Simulation summary

| Formula | Space group | Method | Atomic volume [Å³ per atom] |
|---|---|---|---|
| Ag1 Cu8 | P-31m | DFT (r2SCAN) | 12.2 |